β-Ga₂O₃ (C2/m, monoclinic), F_O–Ti_Ga complex, charge +1, spin 1/2, on the O site with 3 Ga at a mean 1.91 Å and the Ga site with 6 O at a mean 2.00 Å, about C1 symmetry, nucleus: Ga with 4 O at 1.83 to 1.88 Å, 3.45 Å from the atom with the most spin by DD-PBE0 on HSE06 geometries (remark: rough, as it's sensitive to the k-mesh; the isotropic part lacks core polarization) -> gallium-69 contact hyperfine constant 18.3 MHz, anisotropic part (A∥ − a_iso)/2 of the ⁶⁹Ga hyperfine interaction 0.80 MHz
wurtzite GaN (P6₃mc, hexagonal), Sn_Ga–v_N complex, charge +1, spin 1/2, about C1 symmetry, nucleus: Ga with 3 N at 1.90 to 1.93 Å, 3.24 Å from the atom with the most spin by DD-PBE0 on HSE06 geometries (remark: the isotropic part lacks core polarization) -> gallium-69 contact hyperfine constant 400 MHz, anisotropic part (A∥ − a_iso)/2 of the ⁶⁹Ga hyperfine interaction 28.3 MHz
cubic GaAs, Wᵢ defect, charge +2, spin 1, about C3v symmetry, nucleus: Ga with 4 As at 2.38 to 2.53 Å and 1 W at 2.69 Å, 2.69 Å from the atom with the most spin, mean of 3 alike by DD-PBE0 on HSE06 geometries (remark: the isotropic part lacks core polarization) -> gallium-69 contact hyperfine constant -42.9 MHz, anisotropic part (A∥ − a_iso)/2 of the ⁶⁹Ga hyperfine interaction -1.38 MHz
zincblende GaP (F4̄3m, cubic), Si_P defect, charge 0, spin 1/2, about Cs symmetry, nucleus: Ga with 3 P at 2.35 to 2.39 Å and 1 Si at 2.37 Å, 2.37 Å from the atom with the most spin, mean of 2 alike by r2SCAN on HSE06 geometries (remark: probably depends on the cell's size; sensitive to the k-mesh; the isotropic part lacks core polarization; in a test radical the isotropic part was over 25% off the all-electron value) -> gallium-69 contact hyperfine constant -12.1 MHz, anisotropic part (A∥ − a_iso)/2 of the ⁶⁹Ga hyperfine interaction 5.34 MHz